According to DFT (r2SCAN), an ordered alloy formed by replacing 1 out of every 16 Cu atoms with Si in Cu (Fm-3m) (neutral Cu15Si cell of symmetry Im-3m, in tension along [110], other stresses relaxed) has a strain energy (at 10% tensile strain) of 26.1 meV/atom.
At the DFT (r2SCAN) level, GeTe (R3m) (polar rhombohedral structure, in biaxial tension in (10-10), equal strains in the plane, free along its normal) shows a strain energy (at 0.8% biaxial strain) of 0.7 meV/atom, a strain energy (at 2% biaxial strain) of 4.0 meV/atom and a strain energy (at 4% biaxial strain) of 14.7 meV/atom.
At the DFT (r2SCAN) level, SiC (F-43m) (in shear on (001) along [110], other stresses relaxed) shows a strain energy (at 1.4% shear strain) of 1.7 meV/atom, a strain energy (at 3.5% shear strain) of 10.3 meV/atom, a strain energy (at 7% shear strain) of 41.1 meV/atom, a strain energy (at 10.5% shear strain) of 91.6 meV/atom, a strain energy (at 14% shear strain) of 160.3 meV/atom and a strain energy (at 17.5% shear strain) of 245.3 meV/atom.
According to DFT (r2SCAN), an ordered alloy with Si on 1 of 8 Ga sites in GaAs (F-43m) (neutral Ga7SiAs8 cell of symmetry F-43m, in shear on (111) along [11-2], other stresses relaxed) has a strain energy (at 1.4% shear strain) of 0.3 meV/atom, a strain energy (at 3.5% shear strain) of 1.6 meV/atom, a strain energy (at 7% shear strain) of 5.9 meV/atom, a strain energy (at 10.5% shear strain) of 13.2 meV/atom, a strain energy (at 14% shear strain) of 23.9 meV/atom and a strain energy (at 17.5% shear strain) of 38.2 meV/atom.